First-principles data

Task: estimate the ωB97M-V/SMD//B3LYP-D4 result for the aqueous oxidation of the Ge-Ge bond of GeH2(GeH3)-GeH3 (a cluster model of germanium) by H2O2 with F⁻ (microsolvated by 3 additional waters, 1 M etchant with its components preassociated, oxidation in a single step) (remark: this method missed its lab check; probably too high, as this functional overestimates saddles with a long O-O bond).
Answer: electronic energy of the transition state relative to the separated reactants (2 Ge-O bonds form, Ge-Ge breaks, O-O breaks and 2 H transfers) 128.0 kJ/mol

Q: What does ωB97M-V/SMD//B3LYP-D4 give for the aqueous oxidation of the Si-H bond of Si(SiH3)3-H (a cluster model of silicon) by H2O2 with H3O⁺ (3 further explicit waters, etchant at 1 mol/L, its parts already together, one-step oxidation) (remark: this method missed its lab check; probably too high, as this functional overestimates saddles with a long O-O bond)?
A: The electronic energy of the transition state relative to the separated reactants (Si-O forms, H-O forms, Si-H breaks, O-O breaks and 2 H transfers) is 98.6 kJ/mol.